DFT results

Crystal & System & Method & Remark & Areal density of contacts from the film's O to the electrode's Ru [per nm²] & Shortest length of contacts from the film's O to the electrode's Ru [Å] & Mean length of contacts from the film's O to the electrode's Ru [Å] & Areal density of contacts from the film's Zr to the electrode's Ru [per nm²] & Shortest length of contacts from the film's Zr to the electrode's Ru [Å] & Mean length of contacts from the film's Zr to the electrode's Ru [Å] \\
\hline
Ru/o-ZrO$_{2}$/Ru stack in short circuit ((111)-oriented Pca2_1 film, (0001)-oriented metal) & 6 cation planes thick, hcp Ru strained to fit the film, abrupt single-domain model, polarization counted from cubic fluorite, with 1/2 N added for each outermost cation at its top interface, polarized away from the top interface, at the interface that the polarization points toward & r2SCAN+rVV10 & not checked against measurements & 6.6 & 2.03 & 2.08 & 30.6 & 2.97 & 3.37 \\
a shorted capacitor of polar (Pca21) Hf0.5Zr0.5O2 (111) between Ru(0001) electrodes & 6 cation planes thick, ordered alloy, hcp Ru strained to fit the film, abrupt single-domain model, polarization counted from cubic fluorite, with Mo in place of all the outermost cations and 1 O added for each outermost cation at its top interface, polarized toward the top interface, at the interface that the polarization points away from & r2SCAN+rVV10 & not checked against measurements; the film became distorted at an interface & 11.0 & 1.97 & 2.17 & 17.7 & 2.98 & 3.46 \\